Computed values

Compound & Space group & Method & ρ$_{calc}$ [g/cm^3] & avg. NN distance r$_{NN}$ [Å] & Cell parameter a [Å] & Lattice parameter b [Å] & c [Å] & Lattice angle β of the conventional cell [°] \\
\hline
C4H10N2Se4 & P21/c & r²SCAN+D3(BJ) & 2.787 & 1.248 & 3.525 & 10.18 & 13.37 & 92.69 \\